First-principles data

crystal & symmetry & system & method & specific surface energy [J/m²] \\
\hline
CaBeO$_{2}$(10$\bar{1}$0) surface & P3$_{1}$21, No. 152 & - & r2SCAN & 1.45 \\
half-Heusler ZrNiSn & F-43m & (100) surface, no spin & r2SCAN & 1.97 \\